Calculated properties

compound; space group; case; functional; remark; smallest-magnitude principal value of the ⁹¹Zr hyperfine tensor [MHz]; intermediate-magnitude principal value of the ⁹¹Zr hyperfine tensor [MHz]; A(⁹¹Zr) principal value (largest in magnitude) [MHz]
zircon (ZrSiO4); -; fluorine-vacancy pair (F_O–V_O), charge -2, spin 1/2, about Cs symmetry, nucleus: Zr with 7 O at 2.23 to 2.79 Å and 1 Si at 2.52 Å, with the most spin; DFT-HSE06; "hardly checked against measurements for such a metal; much of the isotropic part may be the PAW potential's error; the isotropic part is numerically unsure by about 3 MHz; the orbital term is left out, and may be large; the isotropic part lacks core polarization"; 59.7; 68.7; 115
m-ZrO2; -; carbon-gallium pair (C_O–Ga_Zr), charge +2, spin 1/2, on the O site with 3 Zr at a mean 2.09 Å, about C1 symmetry, nucleus: Zr with 7 O at 2.05 to 2.28 Å, 3.11 Å from the atom with the most spin; DFT-HSE06; "the isotropic part is numerically unsure by about 3 MHz; the isotropic part lacks core polarization"; -9.01; -9.51; -14.0
cubic Y2O3; Ia-3, No. 206; hafnium-zirconium pair (Hf_Y–Zr_Y), charge +1, spin 1/2, on the Y site with 6 O at a mean 2.28 Å and the Y site with 6 O at a mean 2.28 Å, about C1 symmetry, nucleus: Zr with 6 O at 2.11 to 2.26 Å, part of the defect and with the most spin; DFT-HSE06; "hardly checked against measurements for such a metal; much of the isotropic part may be the PAW potential's error; the isotropic part is numerically unsure by about 3 MHz; the orbital term is left out, and may be large; the isotropic part lacks core polarization"; -18.5; -30.8; -58.1